Task: estimate the r2SCAN+rVV10 result for Mg-doped wurtzite ZnO with Mg on 50% of cation sites ((0001) film at -2% biaxial strain, one quasi-random Zn24Mg24O48 cell, single domain).
Answer: clamped-ion e33 -0.45 C/m2, internal-strain part of the piezoelectric stress constant e33 1.66 C/m2 and clamped-ion elastic stiffness C33 316 GPa

Q: What does ωB97M-V//ωB97X-D3(BJ) give for the gas-phase dissociative electron attachment e⁻ + InMe2(nPr) → InMe(nPr) + CH3⁻ (remark: not checked against measurements)?
A: The minimum energy thermochemically required for the reaction at 0 K is 2.68 eV.

Task: estimate the rev-vdW-DF2//r2SCAN+rVV10 result for the reaction O-H* + Mo(NtBu)2(NMe2)2 → O-Mo(NtBu)(NHtBu)(NMe2)2* (Mo(NtBu)2(NMe2)2 = bis(tert-butylimido)bis(dimethylamido)molybdenum) on amorphous WO3 with 4.1 OH per nm² (a model of tungsten's native oxide) (1.46 nm² cell) (remark: not checked against measurements; one patch of a glass that a learned potential made).
Answer: reaction energy before product desorption, relative to the separated reactants -1.66 eV

Task: estimate the LDA on r2SCAN+rVV10 geometries result for C in place of N at the 180° domain wall on (10-10) in wurtzite AlN (the zigzag inversion boundary IDB*, at +4% biaxial strain across the polar axis, charge -1, one defect per 94 Å² of wall) (remark: not checked against measurements; uncorrected for its images' field, which can attract the wall).
Answer: Eb to the domain wall (positive if attractive) 0.058 eV and magnitude of ΔE between the domains on either side of the wall 0.000 eV